We ran LDA+U on a two-dimensional (2D) nanosheet of CoO2 (180°-twisted bilayer, O-on-Co stacking) and found that its calculated Eg is 0.86 eV.